bare Cu(111), C atom (bonded to 2 H, C and S) of intact adsorbed HexSH, coverage 0.67 per nm² by RPBE ΔSCF on r²SCAN+rVV10 geometries (remark: its lab check passed, but had no case like this) → C 1s core-level binding energy (CLBE, Fermi-level reference, aligned to one measured peak) 285.36 eV
hydroxylated monoclinic HfO2(-111), with 2.3 terminal OH and 2.3 bridging OH per nm², C atom (in C6H19N3OTa; bonded to 3 H and N; one of 6 alike) of the adsorbed product of the step O-Ta(NMe2)4* + H2O → O-Ta(NMe2)3(OH)* + HNMe2 (earlier: Ta(NMe2)5 binds at O-H and loses NMe2 as HNMe2), coverage 0.76 per nm² by HSE06 ΔSCF on r²SCAN+rVV10 geometries (remark: its lab check passed, but had no case like this; the product may have lower forms) → C 1s binding energy (referenced to the vacuum level of the adsorbate-free surface, calibrated to one measured line) 290.53 eV
hydroxyl-covered monoclinic ZrO2(-111) with a bridging OH density of 4.5 × 10¹⁴ cm⁻², C atom (in C11H19O2; bonded to 3 H and C; one of 6 alike) of reacted 2,2,6,6-tetramethyl-3,5-heptanedione (enol) (split into C11H19O2 (on Zr) and H (on O)), coverage 0.56 per nm² by PBEsol ΔSCF on r²SCAN+rVV10 geometries (remark: its lab check passed, but had no case like this; other products may be lower) → C 1s binding energy (referenced to the vacuum level of the adsorbate-free surface, calibrated to one measured line) 289.50 eV
uncovered, distorted (100) face of TaN in its cubic phase, C atom (bonded to 3 H and Al) of intact adsorbed AlMe2Cl, coverage 0.65 per nm² by r²SCAN ΔSCF on r²SCAN+rVV10 geometries (remark: its lab check passed, but had no case like this; the thin slab distorts; the surface is metastable, as it has a lower form; the slab is probably too thin, so it may be 0.4 eV off; the hole is probably overscreened in this small cell) → C 1s core-level binding energy (CLBE, Fermi-level reference, aligned to one measured peak) 284.62 eV
clean β-Si3N4(10-10) surface, C atom (in C6H17HfN3; bonded to 3 H and N; 4.6 Å above the adsorbate-free surface's top heavy atom; one of 3 alike) of reacted Hf(NMe2)4 (split into C6H17HfN3 (on N and Si), H (on N) and C2H6N (on Si)), coverage 0.76 per nm² by PBEsol ΔSCF on r²SCAN+rVV10 geometries (remark: its lab check passed, but had no case like this; other products may be lower) → C 1s binding energy (referenced to the vacuum level of the adsorbate-free surface, calibrated to one measured line) 292.33 eV
bare NiSi(010), in the setting Pnma, whose b is the shortest axis, C atom (bonded to 3 H and N; one of 8 alike) of intact adsorbed Zr(NMe2)4, coverage 0.44 per nm² by RPBE ΔSCF on r²SCAN+rVV10 geometries (remark: its lab check passed, but had no case like this; the thin slab distorts; the surface is metastable, as it has a lower form; partly dissociated, with a bond stretched by over 18%; a charge-transfer final state, so the main line may lie higher) → C 1s core-level binding energy (CLBE, Fermi-level reference, aligned to one measured peak) 285.94 eV
bare anatase TiO2(101), C atom (bonded to 3 H and N; one of 2 alike) of intact adsorbed SiMe3(NMe2), coverage 0.86 per nm² by HSE06 ΔSCF on r²SCAN+rVV10 geometries (remark: its lab check passed, but had no case like this) → C 1s binding energy (referenced to the vacuum level of the adsorbate-free surface, calibrated to one measured line) 290.62 eV
bare Ge(100), with buckled dimers (p(2×2)), C atom (bonded to H and 2 C) of intact adsorbed pyrrole, coverage 0.78 per nm² by r²SCAN ΔSCF on r²SCAN+rVV10 geometries (remark: less sure, as electrons probably drifted into a level that the hole pulls down) → C 1s binding energy (referenced to the vacuum level of the adsorbate-free surface, calibrated to one measured line) 289.55 eV
pristine GaN (10-10) facet, C atom (bonded to 3 H and C; one of 3 alike) of intact adsorbed AlEt3, coverage 1.01 per nm² by HSE06 ΔSCF on r²SCAN+rVV10 geometries (remark: its lab check passed, but had no case like this; at best metastable, as a reacted form is lower) → C 1s binding energy (referenced to the vacuum level of the adsorbate-free surface, calibrated to one measured line) 289.89 eV
hydroxylated α-Al2O3(0001) substrate with 5.1 × 10¹⁴ terminal and 5.1 × 10¹⁴ bridging OH groups per cm², C atom (in C6H8N, which has no bond to the surface; bonded to 2 C and N) of reacted aniline (turned into C6H8N (with H from the slab, with no bond to the surface)), coverage 0.73 per nm² by HSE06 ΔSCF on r²SCAN+rVV10 geometries (remark: other products may be lower) → C 1s binding energy (referenced to the vacuum level of the adsorbate-free surface, calibrated to one measured line) 292.38 eV
α-cristobalite SiO2 (101) with silanol number αOH = 4.9 nm⁻² (single silanols), C atom (in C9H24N3O3Zr; bonded to 2 H, N and C; one of 2 alike) of the adsorbed product of the step O-Zr(NEtMe)3* + O3 → O-Zr(NEtMe)2(NMeCHMe-OOOH)* (earlier: Zr(NEtMe)4 binds at O-H and loses NEtMe as HNEtMe), coverage 0.61 per nm² by r²SCAN ΔSCF on r²SCAN+rVV10 geometries (remark: its lab check passed, but had no case like this; the product may have lower forms) → C 1s binding energy (referenced to the vacuum level of the adsorbate-free surface, calibrated to one measured line) 290.71 eV
adsorbate-free wurtzite-type ZnO(10-10), C atom (in C4H13N2Si; bonded to 3 H and N; one of 4 alike) of the adsorbed product of the step SiH(NMe2)3 → SiH(NMe2)2* + NMe2*, coverage 0.75 per nm² by HSE06 ΔSCF on r²SCAN+rVV10 geometries (remark: its lab check passed, but had no case like this; the product may have lower forms) → C 1s binding energy (referenced to the vacuum level of the adsorbate-free surface, calibrated to one measured line) 291.87 eV
hydroxylated (010) face of beta-Ga2O3 bearing 5.8 terminal and 5.8 bridging OH groups per square nanometer, C atom (in C2F3O2; bonded to 3 F and C) of the adsorbed product of the step OH* + CF3COOH → O2CCF3* + H2O, coverage 0.73 per nm² by HSE06 ΔSCF on r²SCAN+rVV10 geometries (remark: its lab check passed, but had no case like this; the product may have lower forms) → C 1s binding energy (referenced to the vacuum level of the adsorbate-free surface, calibrated to one measured line) 298.00 eV
amorphous Ta2O5 with 4.7 OH per nm², C atom (in CH3Al; bonded to 3 H and Al) of the adsorbed product of the step O-H* + O-AlMe2* → (O)2AlMe* + CH4 (earlier: AlMe3 monomer binds at O-H and loses Me as CH4), coverage 0.79 per nm² by PBEsol ΔSCF on r²SCAN+rVV10 geometries (remark: its lab check passed, but had no case like this; one small patch, and a learned potential made the glass; the surface is metastable, as it has a lower form; the product may have lower forms) → C 1s binding energy (referenced to the vacuum level of the adsorbate-free surface, calibrated to one measured line) 288.27 eV
pristine InP (110) facet, C atom (bonded to H and 2 C) of intact adsorbed hexafluoroacetylacetone (enol), coverage 0.68 per nm² by r²SCAN ΔSCF on r²SCAN+rVV10 geometries (remark: its lab check passed, but had no case like this) → C 1s binding energy (referenced to the vacuum level of the adsorbate-free surface, calibrated to one measured line) 289.06 eV
bare r-SnO2(110) (rutile phase), C atom (in C5HF6O2; bonded to H and 2 C) of reacted hexafluoroacetylacetone (enol) (split into C5HF6O2 (on Sn) and H (on O)), coverage 0.78 per nm² by PBEsol ΔSCF on r²SCAN+rVV10 geometries (remark: its lab check passed, but had no case like this; other products may be lower) → C 1s binding energy (referenced to the vacuum level of the adsorbate-free surface, calibrated to one measured line) 290.59 eV
clean Mo(110) surface, C atom (bonded to 3 H and C; one of 6 alike) of intact adsorbed 2,2,6,6-tetramethyl-3,5-heptanedione (enol), coverage 0.65 per nm² by PBEsol ΔSCF on r²SCAN+rVV10 geometries (remark: its lab check passed, but had no case like this) → C 1s core-level binding energy (CLBE, Fermi-level reference, aligned to one measured peak) 284.84 eV
bare Pt(111), C atom (in C12H9Co2O6; bonded to O and Co, and to Pt of the surface; one of 4 alike) of reacted dicobalt hexacarbonyl tert-butylacetylene (split into C12H9Co2O6 (on Pt) and H (on Pt)), coverage 0.94 per nm² by PBEsol ΔSCF on r²SCAN+rVV10 geometries (remark: its lab check passed, but had no case like this; other products may be lower) → C 1s core-level binding energy (CLBE, Fermi-level reference, aligned to one measured peak) 285.77 eV
clean Pd(111) surface, C atom (bonded to N and 2 C, and to Pd of the surface) of intact adsorbed aniline, coverage 0.95 per nm² by RPBE ΔSCF on r²SCAN+rVV10 geometries (remark: its lab check passed, but had no case like this) → C 1s core-level binding energy (CLBE, Fermi-level reference, aligned to one measured peak) 285.51 eV
Ir(111)-(2×2) with 0.25 ML of O in fcc sites, C atom (bonded to 3 H and N; C-N 1.48 Å; one of 2 alike) of intact adsorbed AlH3(NMe3), coverage 0.98 per nm² by RPBE ΔSCF on r²SCAN+rVV10 geometries (remark: its lab check passed, but had no case like this; at best metastable, as a reacted form is lower) → C 1s core-level binding energy (CLBE, Fermi-level reference, aligned to one measured peak) 284.98 eV
pristine GaAs (110) facet, C atom (bonded to O, and to Ga of the surface) of intact adsorbed CO, coverage 0.74 per nm² by HSE06 ΔSCF on r²SCAN+rVV10 geometries (remark: its lab check passed, but had no case like this; less sure, as electrons probably drifted into a level that the hole pulls down) → C 1s binding energy (referenced to the vacuum level of the adsorbate-free surface, calibrated to one measured line) 292.86 eV
pristine TiN (100) facet, C atom (bonded to H, 2 C and Mg; one of 6 alike) of intact adsorbed MgCp2, coverage 0.86 per nm² by RPBE ΔSCF on r²SCAN+rVV10 geometries (remark: its lab check passed, but had no case like this; partly dissociated, with a bond stretched by over 18%; the hole is probably overscreened in this small cell; a charge-transfer final state, so the main line may lie higher) → C 1s core-level binding energy (CLBE, Fermi-level reference, aligned to one measured peak) 285.31 eV
clean Al(111) surface, C atom (in C12H10Co2O6; bonded to 2 C and 2 Co) of reacted dicobalt hexacarbonyl tert-butylacetylene (rearranged), coverage 0.91 per nm² by RPBE ΔSCF on r²SCAN+rVV10 geometries (remark: its lab check passed, but had no case like this; other products may be lower; a charge-transfer final state, so the main line may lie higher) → C 1s core-level binding energy (CLBE, Fermi-level reference, aligned to one measured peak) 284.11 eV
clean Co(0001) surface, C atom (in C6H14N; bonded to H, N and 2 C; one of 2 alike) of the adsorbed product of the step SiH3(NiPr2) → SiH3* + NiPr2*, coverage 1.19 per nm² by PBEsol ΔSCF on r²SCAN+rVV10 geometries (remark: its lab check passed, but had no case like this; the product may have lower forms) → C 1s core-level binding energy (CLBE, Fermi-level reference, aligned to one measured peak) 285.24 eV
pristine AlN (10-10) facet, C atom (in CH3; bonded to 3 H, and to Al of the surface) of reacted SiMe3(NHSiMe3) (split into C5H16NSi2 (on Al and N) and CH3 (on Al)), coverage 0.59 per nm² by HSE06 ΔSCF on r²SCAN+rVV10 geometries (remark: its lab check passed, but had no case like this; other products may be lower) → C 1s binding energy (referenced to the vacuum level of the adsorbate-free surface, calibrated to one measured line) 287.86 eV
amorphous Si2N2O with surface densities of 1.7 NH2, 3.4 OH and 3.4 NH per nm², C atom (bonded to 3 H and C) of intact adsorbed butanal, coverage 0.85 per nm² by r²SCAN ΔSCF on r²SCAN+rVV10 geometries (remark: its lab check passed, but had no case like this; one small patch, and a learned potential made the glass; the surface is metastable, as it has a lower form) → C 1s binding energy (referenced to the vacuum level of the adsorbate-free surface, calibrated to one measured line) 289.93 eV
bare Si(100), with buckled dimers (p(2×2)), C atom (bonded to 2 H, N and C; C-N 1.46 Å, C-C 1.53 Å; one of 2 alike) of intact adsorbed Hf(NEtMe)4, coverage 0.42 per nm² by PBEsol ΔSCF on r²SCAN+rVV10 geometries (remark: its lab check passed, but had no case like this) → C 1s binding energy (referenced to the vacuum level of the adsorbate-free surface, calibrated to one measured line) 290.58 eV